Computed values

harmonic transition-state theory on rev-vdW-DF2 predicts that the reaction Ru(chd)* → Ru(cyclo[CH2CHCHCHCHCH])* + H* on Ru(10-15) (chd: 1,3-cyclohexadiene) (remark: this method missed its lab check on barriers) has a log10(k_1/s⁻¹), forward step, T = 200 °C of 10.6, a log10(k_1/s⁻¹), forward step, T = 300 °C of 11.0, a log10(k_1/s⁻¹), forward step, T = 400 °C of 11.3 and a log10 of the site-normalized backward rate constant in s⁻¹ at unit coverages, 300 °C of 6.3. harmonic transition-state theory on optB88-vdW//rev-vdW-DF2 gives splitting of Ir(C2H5)(CO)3* into co-products Ir(CO)3* and C2H5* on the (111) face of iridium (remark: the same calculation in rev-vdW-DF2 missed its lab check on barriers; a ligand is bound by another atom than usual; the barrier may be far too high, as the path may not begin at the reactant's lowest pose) a log10(k_1/s⁻¹), forward step, T = 200 °C of -0.3, a log10(k_1/s⁻¹), forward step, T = 300 °C of 2.2 and a log10(k_1/s⁻¹), forward step, T = 400 °C of 3.9. harmonic transition-state theory on RPBE//rev-vdW-DF2 gives the elementary step CH3CH2CH2* + * → CH3CH2CH* + H* on Mo(110) a log10(k_1/s⁻¹), forward step, T = 200 °C of 7.4, a log10(k_1/s⁻¹), forward step, T = 300 °C of 8.4, a log10(k_1/s⁻¹), forward step, T = 400 °C of 9.1 and a log10 of the site-normalized backward rate constant in s⁻¹ at unit coverages, 300 °C of 4.4. harmonic transition-state theory on optB88-vdW//rev-vdW-DF2 predicts that the reaction Rh(EtCp)(chd)* → Rh(cyclo[C(CHCH3)CHCHCHCH])(chd)* + H* on Rh(111) (chd: 1,3-cyclohexadiene) (remark: the same calculation in rev-vdW-DF2 missed its lab check on barriers) has a log10(k_1/s⁻¹), forward step, T = 200 °C of 9.4, a log10(k_1/s⁻¹), forward step, T = 300 °C of 10.1, a log10(k_1/s⁻¹), forward step, T = 400 °C of 10.5, a log10 of the site-normalized backward rate constant in s⁻¹ at unit coverages, 300 °C of -7.6 and a log10 of the reactive sticking coefficient at 300 °C of 0.0. harmonic transition-state theory on r²SCAN+rVV10//rev-vdW-DF2 gives the reaction H2* → 2 H* on Si/Ti-terminated C54-TiSi2(131) (axes a < b < c) (remark: the same calculation in rev-vdW-DF2 missed its lab check on barriers) a log10(k_1/s⁻¹), forward step, T = 200 °C of 8.2, a log10(k_1/s⁻¹), forward step, T = 300 °C of 8.8, a log10(k_1/s⁻¹), forward step, T = 400 °C of 9.2, a log10 of the site-normalized backward rate constant in s⁻¹ at unit coverages, 300 °C of 8.9 and a log10 of the reactive sticking coefficient at 300 °C of -1.8. harmonic transition-state theory on rev-vdW-DF2 predicts that OH* + * → H* + O* on Al-terminated θ-CuAl2(001), with * a surface site (remark: this method missed its lab check on barriers) has a log10(k_1/s⁻¹), forward step, T = 200 °C of 6.8, a log10(k_1/s⁻¹), forward step, T = 300 °C of 7.8, a log10(k_1/s⁻¹), forward step, T = 400 °C of 8.6 and a log10 of the site-normalized backward rate constant in s⁻¹ at unit coverages, 300 °C of 0.7. harmonic transition-state theory on rev-vdW-DF2 gives the elementary step SiH3I* + * → SiH3* + I* on Cu(111) (remark: this method missed its lab check on barriers) a log10(k_1/s⁻¹), forward step, T = 200 °C of 12.1, a log10(k_1/s⁻¹), forward step, T = 300 °C of 12.2, a log10(k_1/s⁻¹), forward step, T = 400 °C of 12.3, a log10 of the site-normalized backward rate constant in s⁻¹ at unit coverages, 300 °C of 3.3 and a log10 of the reactive sticking coefficient at 300 °C of 0.0. harmonic transition-state theory on optB88-vdW//rev-vdW-DF2 gives SiH2Br_ads → SiH2_ads + Br_ads on silicon-terminated tetragonal MoSi2(112) (remark: the same calculation in rev-vdW-DF2 missed its lab check on barriers) a log10(k_1/s⁻¹), forward step, T = 200 °C of 7.1, a log10(k_1/s⁻¹), forward step, T = 300 °C of 8.0, a log10(k_1/s⁻¹), forward step, T = 400 °C of 8.6 and a log10 of the site-normalized backward rate constant in s⁻¹ at unit coverages, 300 °C of 4.3. harmonic transition-state theory on optB88-vdW//rev-vdW-DF2 predicts that the reaction RuO2* → RuO* + O* on Ru/Si-terminated CsCl-type RuSi(110) (remark: the same calculation in rev-vdW-DF2 missed its lab check on barriers; the surface itself rearranges; the barrier may be too low, as DFT didn't follow the whole path; the barrier may be far too high, as the path may not begin at the reactant's lowest pose) has a log10(k_1/s⁻¹), forward step, T = 200 °C of -6.1, a log10(k_1/s⁻¹), forward step, T = 300 °C of -2.7 and a log10(k_1/s⁻¹), forward step, T = 400 °C of -0.3.